DFT results

Q: What does DFT (PBEsol) give for neutral sulfur on the selenium site (S_Se) in rhombohedral Ge₄S₂SeTe (R3m, no. 160) (32-atom cell, from the pure elements) (remark: doubtful: it relaxed to a cell whose proportions differ from the given one's by over 8%)?
A: The defect formation energy is -0.04 eV.

Q: What does DFT (PBEsol) give for a rhombohedral RuPt₂Au(11-20) slab (R-3m, no. 166) (6.9 Å film)?
A: The work function Φ is 5.09 eV.

Q: What does WC give for SrAu2SiSe4 (I222)?
A: The direction-averaged hole mass mh (harmonic mean) is 0.514 mₑ.

Task: estimate the SevenNet-0 (machine-learned potential) result for I substituting for Se (site 1 of 8) in Ta2WMoSe8 (P3m1) (1 in 24) (remark: doubtful: it includes the strain energy of another functional's geometry).
Answer: ΔE_sub 0.58 eV